SrCu2O2 (I41/amd) by SevenNet-l3i5 (machine-learned potential) => atomic volume 15 Å³/atom
VNbS4 (100) surface (Cmmm), 8.2 Å film by DFT-PBEsol => density of states N(E) averaged over approximately EF ± 0.2 eV 0.892 states/eV per atom
KI (Immm), Te substituting for I, under -2.25% of biaxial strain in the (110) plane, 1 in 16 by DFT (LDA) (remark: doubtful: it includes the strain energy of another functional's geometry) => ΔE_sub 3.2 eV
Ga3PAs2 (P63mc), (10-10) surface, 6.8 Å film by HSE06@PBE => calculated minimum direct band gap 1.824 eV
Mg4AsBrCl4 (Amm2) by DFT-PBEsol (remark: doubtful) => mh* (harmonic average over directions) 4.451 m0
MgCdSn2O6 (R3), Ga substituting for Sn (site 1 of 2), 1 in 8 by DFT-PBEsol => a-axis length 5.368 angstrom, cell parameter along the c axis 14.38 angstrom, mean dopant-site bond length (CN = 6) 2.031 angstrom, relative change in volume per atom -1.398 %
SrCaZnN2 (Cmcm) by DFT-PBEsol => bulk modulus K 78 GPa
chromium silicon tritelluride (R-3), nanosheet, 2 layers by WC => VBM depth below vacuum 5.0 eV